cubic O3Y2, Be-on-Y substitution, substitutional 8a site bonded to 6 O, mean bond length at the site 2.28 Å, atoms exchanged with the pure elemental phases by r2SCAN with HSE06 band edges (remark: not checked against measurements) => formation energy ΔEf with the Fermi level at the center of the bandgap 5.50 eV, stable charge state q at midgap EF -1 e
3R-MoS2 [R3m], Ga-on-Mo substitution, Δμi = 0 for all elements, relative to the elemental phases by HSE (remark: a hybrid suits this metal reservoir poorly; not checked against measurements) => formation energy ΔEf with the Fermi level at the center of the bandgap 4.51 eV, stable charge state q at midgap EF -1 e, E_f(q = 0, EF = E_VBM) 4.89 eV, E_f(q = -1, EF = E_VBM) 5.18 eV, E_f(q = -2, EF = E_VBM) 5.93 eV, E_f(q = -3, EF = E_VBM) 7.14 eV
4H-CSi, Ba-on-C substitution, substitution at the 2b Wyckoff site, 4-fold coordinated by silicon, mean distance 1.88 Å, chemical potentials set to those of the pure elements by HSE (remark: not checked against measurements) => formation energy ΔEf with the Fermi level at the center of the bandgap 12.62 eV, stable charge state q at midgap EF 2 e, E_f(q = +4, EF = E_VBM) 7.83 eV, E_f(q = +3, EF = E_VBM) 8.45 eV, E_f(q = +2, EF = E_VBM) 9.48 eV, E_f(q = +1, EF = E_VBM) 11.33 eV
ordered InAs0.25P0.75 [P-43m], interstitial Cu atom, ordered compound, μi set to the pure elements by rev-vdW-DF2 with HSE06 band edges (remark: a lower state may be missing; not checked against measurements) => formation energy ΔEf with the Fermi level at the center of the bandgap 0.97 eV, stable charge state q at midgap EF 1 e
InN, Co-on-In substitution, Δμi = 0 for all elements, relative to the elemental phases by HSE (remark: an unsure finite-size correction; a hybrid suits this metal reservoir poorly; not checked against measurements) => formation energy ΔEf with the Fermi level at the center of the bandgap 1.09 eV, stable charge state q at midgap EF 0.00 e, E_f(q = +1, EF = E_VBM) 1.01 eV, E_f(q = 0, EF = E_VBM) 1.09 eV
GaInO4Zn [R3m], Hf-on-Zn substitution, Δμi = 0 for all elements, relative to the elemental phases by rev-vdW-DF2 with HSE06 band edges (remark: not checked against measurements) => formation energy ΔEf with the Fermi level at the center of the bandgap -6.35 eV, stable charge state q at midgap EF 2 e
AsGeSe [Pnna], interstitial Al atom, Δμi = 0 for all elements, relative to the elemental phases by rev-vdW-DF2 with HSE06 band edges (remark: a lower state may be missing; not checked against measurements) => formation energy ΔEf with the Fermi level at the center of the bandgap 1.05 eV, stable charge state q at midgap EF 1 e
monoclinic O2Zr, interstitial C atom, Δμi = 0 for all elements, relative to the elemental phases by r2SCAN with HSE06 band edges (remark: a lower state may be missing; not checked against measurements) => formation energy ΔEf with the Fermi level at the center of the bandgap 3.75 eV, stable charge state q at midgap EF 2 e